Computed values

At the r2SCAN+rVV10 level, the reaction acetone → acetone* (bound by its C and its O) on amorphous Al₂O₃ film surface with an areal OH density of 7.2/nm² (1.11 nm² surface unit cell) (remark: one patch of a glass that a learned potential made; the slab has a lower form) shows a Bader charge of the reacting Al atom at the transition state of 2.60 e and a Bader charge of the reacting C atom at the transition state of 0.98 e.